Computed values

Task: estimate the r2SCAN-D4//ωB97X-D3(BJ) result for gaseous TeF2 (name: tellurium difluoride) (remark: this method's mean absolute error is over its lab check's limit).
Answer: adiabatic electron affinity E_ea 2.36 eV

Task: estimate the ωB97M-V/C-PCM//B3LYP-D4 result for Si–O bond cleavage in Si(OH)3-OSiH3 (a cluster model of SiO2) by F⁻ in aqueous solution (1 further explicit water, etchant at 1 mol/L, associative path) (remark: this method missed its lab check; with so few waters the separated reactants lie too high, so the etchant seems too reactive).
Answer: free energy of the pre-reaction complex with respect to the isolated reactants at 25 °C -20.5 kJ/mol, ΔG of TS1 for Si-F bond formation at 25 °C with respect to the separate reactants 2.5 kJ/mol, ΔG(INT) vs. separated reactants (adduct, 25 °C) -16.7 kJ/mol, ΔG‡(TS2) with respect to the separated reactants for Si–O bond scission at 25 °C 17.9 kJ/mol and Gibbs free energy of the product complex relative to the separated reactants at 25 °C -0.4 kJ/mol

Q: What does HSE06 ΔSCF on r2SCAN geometries give for an O atom (of a hydroxyl; neighbours Ga at 1.89 Å (which has 4 O), Zn at 2.19 Å (5 O); H at 0.966 Å; 0.97 Å from the defect) at interstitial H (charge -1; as a hydroxyl; nearest metals Ga at 2.4 Å, Zn at 2.7 Å, Ga at 2.9 Å, In at 3.1 Å and In at 3.2 Å) in In-Ga-Zn oxide (amorphous, 1:3:2 metal atomic ratio) (remark: a learned potential made the glass; metals trap two of the electrons, and in HSE06 such forms are almost never as stable as charge +1; includes a lasting rearrangement of the glass; without the cell's charged background, about 0.2 eV higher per unit of positive charge)?
A: The ΔBE(O 1s) relative to the O mean in the defect-free film is 0.44 eV.

Task: estimate the transition-state theory on r2SCAN+rVV10 result for the reaction O-H* + MoCl5 → O-MoCl4* + HCl at a full inhibitor layer of 1-octanethiol (bound by OctSH + OH* → C8H17S* + H2O; 4.5 per nm²), less one molecule per cell, on amorphous Al2O3 with 7.2 OH per nm² (1.11 nm² cell, gas at 10 Pa) (remark: not checked against measurements; no saddle was found; one patch of a glass that a learned potential made; the products lie above the transition state; the slab has a lower form; with estimated vibrations).
Answer: log10 of net reaction events per site per second at 250 °C, disregarding competing reactions -5.8, log10 of net reaction events per site per second at 400 °C, disregarding competing reactions -4.1 and log10 of net reaction events per site per second at 550 °C, disregarding competing reactions -3.1

Q: What does HSE06 on r2SCAN geometries give for a Ga atom (neighbours O at 1.90, 1.91, 1.92, 1.95 and 2.12 Å; nearest metal In at 3.16 Å; 4.94 Å from the defect) at an O vacancy (charge +1; the missing O was bonded to 1 In, 1 Ga and 1 Zn; nearest metals Ga at 1.7 Å, Zn at 1.9 Å, In at 2.1 Å, In at 3.2 Å and Ga at 3.3 Å) in In-Ga-Zn oxide (amorphous, 4:2:3 metal atomic ratio) (remark: a learned potential made the glass; this form is never the stable one in HSE06)?
A: The s-projected atomic spin population (PAW sphere) is 0.002 electrons, the atomic p spin population (PAW sphere) is 0.002 electrons and the d contribution to the atomic spin moment inside the PAW sphere is 0.001 electrons.

Task: estimate the optB88-vdW//rev-vdW-DF2 result for the dissociation of adsorbed SiH2F into adsorbed SiHF and adsorbed H on the Si-terminated (021) surface of C49-TiSi2 (indexed with a < c < b) (remark: the same calculation in rev-vdW-DF2 missed its lab check; the surface itself rearranges).
Answer: activation barrier relative to the adsorbed reactant 0.50 eV

Task: estimate the PBEsol result for wurtzite AlN alloyed with Zn at 8.33% of the metal sites and O at 8.33% of the non-metal sites (zero stress, single Al44Zn4N44O4 SQS, lowest-energy unconstrained switching path found, 48 f.u. reversed) (remark: not checked against measurements).
Answer: energy barrier to polarisation reversal, ΔE_b 86.9 meV per formula unit

Q: What does RPBE//rev-vdW-DF2 give for CH3NC_ads on copper (111) (remark: the same calculation in rev-vdW-DF2 missed its lab check)?
A: The formation energy relative to CH4(g), NH3(g) and H2(g) is 3.96 eV.